Simulation summary

- isolated slab with 5 metal-atom layers built from bulk P21/c ZrO2 in the (111) orientation, NH3 adsorbed on both faces, 3 per 49 Å² on each: r2SCAN+rVV10 (remark: the same calculation in HSE06 missed its lab check; sensitive to the arrangement of H; the k-mesh can miss a band edge) ionisation energy I from bulk Ev (mean of top and bottom faces) 4.53 eV